Calculated properties

Compound & Space group & Case & Functional & Result \\
\hline
MgCd₃Hg₂Te₆ & P1 & In_Hg defect (site 1 of 2), 1/4 substitution & r2SCAN & lattice constant a 4.661 Å; lattice constant b 8.080 Å; lattice constant c 12.27 Å; mean distance from the doped site to its 4 nearest neighbours 2.885 Å; change in volume per atom 1.552 % \\
CdZnGeO₄ & Cm & N_O defect (site 4 of 8), 12.5% N-doped & r2SCAN & net spin moment of the cell 1 μB; largest spin moment on one atom 0.567 μB \\